DFT results

At the PBEsol level, Al5P2Sb3 (space group R3m) shows an elastic stiffness coefficient c13 of 34.29 GPa, an elastic stiffness coefficient c33 of 125.6 GPa, an elastic stiffness coefficient c44 of 29.13 GPa, a VRH Poisson's ratio of 0.273, a Vickers hardness (empirical model) of 5.063 GPa and a longitudinal acoustic velocity (polycrystalline average) of 5.413 km s⁻¹.

At the SOGGA level, BeZn2STe2 (space group P6_3mc) shows an elastic stiffness coefficient c13 of 34.71 GPa, an elastic stiffness coefficient c33 of 133.2 GPa, an elastic stiffness coefficient c44 of 23.10 GPa, a VRH Poisson's ratio of 0.293, a longitudinal acoustic velocity (polycrystalline average) of 4.408 km s⁻¹ and a polycrystalline transverse sound velocity of 2.384 km s⁻¹.

At the PBEsol level, MgHfSn2 (space group R-3m) shows an elastic stiffness coefficient c13 of 40.49 GPa, an elastic stiffness coefficient c33 of 159.9 GPa, an elastic stiffness coefficient c44 of 42.74 GPa, a VRH Poisson's ratio of 0.286, a longitudinal acoustic velocity (polycrystalline average) of 3.936 km s⁻¹ and a polycrystalline transverse sound velocity of 2.154 km s⁻¹.

At the PBEsol level, HfZr3VN5 (space group I4mm) (remark: not the ground state) shows an elastic stiffness coefficient c13 of 111.3 GPa, an elastic stiffness coefficient c33 of 544.2 GPa, an elastic stiffness coefficient c44 of 113.8 GPa, a maximum local spin moment of 1.174 μB, a VRH Poisson's ratio of 0.253 and a longitudinal acoustic velocity (polycrystalline average) of 7.361 km s⁻¹.

At the PBEsol level, BaIrIn2 (space group R3m) shows an elastic stiffness coefficient c13 of 34.22 GPa, an elastic stiffness coefficient c33 of 61.67 GPa, an elastic stiffness coefficient c44 of 21.51 GPa, a VRH Poisson's ratio of 0.326, a longitudinal acoustic velocity (polycrystalline average) of 3.216 km s⁻¹ and a polycrystalline transverse sound velocity of 1.633 km s⁻¹.

At the rVV10 level, Sn2As2Te5 (space group P-3m1) shows an elastic stiffness coefficient c13 of 28.86 GPa, an elastic stiffness coefficient c33 of 51.38 GPa, an elastic stiffness coefficient c44 of 36.14 GPa and a VRH Poisson's ratio of 0.242.

According to r2SCAN, Ti3CrN4 (space group R-3m) has an elastic stiffness coefficient c13 of 166.1 GPa, an elastic stiffness coefficient c33 of 490.1 GPa, an elastic stiffness coefficient c44 of 212.9 GPa, a maximum local spin moment of 2.388 μB, a VRH Poisson's ratio of 0.220 and a longitudinal acoustic velocity (polycrystalline average) of 9.895 km s⁻¹.

According to PBEsol, TaRh2Ga (space group P4/mmm) has an elastic stiffness coefficient c13 of 183.5 GPa, an elastic stiffness coefficient c33 of 351.6 GPa, an elastic stiffness coefficient c44 of 128.4 GPa, a VRH Poisson's ratio of 0.306, a longitudinal acoustic velocity (polycrystalline average) of 5.394 km s⁻¹ and a polycrystalline transverse sound velocity of 2.854 km s⁻¹.

At the PBEsol level, FrInO2 (space group I-42d) shows an elastic stiffness coefficient c13 of 41.63 GPa, an elastic stiffness coefficient c33 of 44.56 GPa, an elastic stiffness coefficient c44 of 23.28 GPa, a VRH Poisson's ratio of 0.346, a longitudinal acoustic velocity (polycrystalline average) of 3.148 km s⁻¹ and a polycrystalline transverse sound velocity of 1.526 km s⁻¹.

At the PBEsol level, Sc2SbTe (space group P4/mmm) shows an elastic stiffness coefficient c13 of 18.80 GPa, an elastic stiffness coefficient c33 of 181.3 GPa, an elastic stiffness coefficient c44 of 24.89 GPa, a VRH Poisson's ratio of 0.267, a longitudinal acoustic velocity (polycrystalline average) of 4.658 km s⁻¹ and a polycrystalline transverse sound velocity of 2.628 km s⁻¹.

At the r2SCAN level, Ni3Pt (space group P63/mmc) shows an elastic stiffness coefficient c13 of 125.7 GPa, an elastic stiffness coefficient c33 of 351.2 GPa, an elastic stiffness coefficient c44 of 57.07 GPa, a maximum local spin moment of 0.875 μB, a VRH Poisson's ratio of 0.330 and a longitudinal acoustic velocity (polycrystalline average) of 4.874 km s⁻¹.

At the PBEsol level, Nb2MoZn (space group P4/mmm) shows an elastic stiffness coefficient c13 of 143.8 GPa, an elastic stiffness coefficient c33 of 242.0 GPa, an elastic stiffness coefficient c44 of 80.56 GPa, a VRH Poisson's ratio of 0.319, a longitudinal acoustic velocity (polycrystalline average) of 5.720 km s⁻¹ and a polycrystalline transverse sound velocity of 2.951 km s⁻¹.